* hydrogenated amorphous silicon carbide (a-SiC:H, 42 at.% H, Si<sub>40</sub>C<sub>44</sub>H<sub>60</sub> cell), reaction Si-Si + H2S → Si-SH + H-Si of one molecule with one Si-Si bond, at one 2.47 Å bond picked as typical, with the attacked Si bonded to 3 C and 1 Si, and the leaving Si to 3 C and 1 Si at angles of 101°, 110° and 119° to the bond: r2SCAN on r2SCAN+rVV10 geometries (remark: not checked against measurements; the glass is a bond-switching model) energy of the molecule beside the bond before it reacts (relative to the free gas and the empty glass) 2.44 eV
* glassy Ga<sub>2</sub>O<sub>3</sub>, reaction Ga-O + HF → Ga-F + H-O of one molecule with one Ga-O bond, at one 1.84 Å bond picked as typical, with the attacked Ga bonded to 5 O, and the leaving O to 3 Ga at angles of 99° and 129° to the bond: r2SCAN+rVV10 (remark: not checked against measurements; a learned potential made the glass; other bonds change too; the search is unsure in glasses with a metal) energy of the molecule beside the bond before it reacts (relative to the free gas and the empty glass) -0.79 eV
* Mg3CdTe4 [P-43m], Y on Mg's site, an ordered alloy, with the pure elements as reservoirs: rev-vdW-DF2 with HSE06 band edges (remark: not checked against measurements) formation energy with Fermi level in mid gap -0.42 eV, most stable charge with Fermi level in mid gap 1 e
* MgF2(110), ligand transfer F* + Ga(NMe2)3 → NMe2* + GaF(NMe2)2, which hands NMe2 to a top Mg atom (originally bonded to 5 F), 1.58 nm² cell: rev-vdW-DF2//r2SCAN+rVV10 (remark: r2SCAN+rVV10 missed its lab check on barriers; a higher saddle may lie on the way; a lower path may exist) activation barrier (from the adsorbed state) 1.82 eV, transition-state energy (relative to the separated reactants) -0.04 eV, reverse barrier (from the adsorbed products) 0.09 eV, overall barrier (largest rise from any state to a later one, desorption included) 3.60 eV